Calculated properties

With DFT (r2SCAN), we obtain for Sc₂GeTe₄ in C2/m a ρ of 5.31 g/cm³, an energy relative to competing phases of 53 meV/atom and an atomization energy per atom of 4.00 eV atom⁻¹.

With r2SCAN+rVV10, we obtain for PbGaBa₂N in P2₁/m a bulk modulus B0 of 40 GPa.

Calculations on a (001)-oriented surface of In₃AgAs₂Se₂ in P4̄m2 with DFT (r2SCAN) yield an E_surf of 0.21 J/m^2.

Calculations on ZrCoGa in P-62m with DFT (r2SCAN) yield a shear modulus of elasticity of 73 GPa and a Young's modulus (Y) of 187 GPa.